formula  symmetry  theory  rigidity modulus [GPa]  Young's modulus [GPa]  Poisson ratio  calculated density [g/cm^3]  hydrostatic bulk modulus [GPa]  universal elastic anisotropy index
tetragonal CaLa4Pt4 intermetallic  #87  r2SCAN  21.0  55.4  0.32  8.59  50.1  0.77
CaLa2SnN  P4/mmm  r²SCAN+rVV10  48.2  118  0.23  5.90  72.3  0.15
MoRh5Zn4  P4/mmm  r2SCAN  84.3  223  0.33  10.7  213  1.6
trigonal Mg6RhPt2 intermetallic  #164  r2SCAN  29.0  78.2  0.35  7.03  86.1  6.0